DFT results

Calculations on a (11-20) slab of trigonal As₂BaSrZn in No. 156 (8.7 Å thick) with DFT (LDA) (remark: doubtful: it includes the strain energy of another functional's geometry) yield an E_surf of 0.57 J/m².

Calculations on a (1 0 0) slab of tetragonal ordered Zr₀.₅Ti₀.₅O₂ in No. 119 (5.8 Å thick) with SevenNet-0 (machine-learned potential) yield an E_surf of 0.60 J/m².

Calculations on a (0001) slab of Ru (ruthenium) (12.9 Å thick) with MACE-MPA-0 (machine-learned potential) yield an E_surf of 2.68 J/m².

Calculations on a (0 0 1) slab of B20 cobalt monosilicide (13.2 Å thick) with PET-OMat-S (machine-learned potential) yield an E_surf of 1.87 J/m².

With DFT-PBE, we obtain for a (1 0 1) slab of tetragonal In₂Zn in No. 140 (4.3 Å thick) an E_surf of 0.48 J/m².

Calculations on a (10-10) slab of trigonal AlAs₃Ga₂In₃P₃ in No. 157 (12.3 Å thick) with DFT-r2SCAN (remark: doubtful: it includes the strain energy of another functional's geometry) yield an E_surf of 0.49 J/m².

Calculations on a (1 1 1) slab of AuCu3-type In₃Y in No. 221 (7.9 Å thick) with PET-MAD-S 1.6 (machine-learned potential) yield an E_surf of 0.83 J/m².

Calculations on a (1 0 1) slab of tetragonal Ba₃In₂O₆ in No. 139 (12.3 Å thick) with DFT-PBE (remark: doubtful: it includes the strain energy of another functional's geometry) yield an E_surf of 0.65 J/m².